r²SCAN predicts that V_As+F near the interface of Al2O3 and Ga-terminated GaAs(001) (distance into GaAs from interface 1: 1.7 Å (upper cation-terminated (001) face of GaAs, Al2O3 overlayer)) (remark: one site in one model; a metastable level in HSE06; includes a wider rearrangement of the stack; its depth differs with its charge; the same calculation in HSE06 missed its lab check) has a Fermi level position above the GaAs VBM where the stable charge state changes between -1 and -2 of 0.36 eV.
HISS gives an O vacancy near the interface of HfO2 on GaAs(110) (0.8 Å into the amorphous HfO2 from interface 1, the upper (110) face of GaAs against HfO2, at a site bonded to 1 Ga + 2 Hf) (remark: one site in one model; a metastable level in HSE06; the glass itself may hold the carrier; not converged with the cell's size; the same calculation in HSE06 missed its lab check) a Fermi level position above the GaAs VBM where the stable charge state changes between 0 and -1 of 1.43 eV.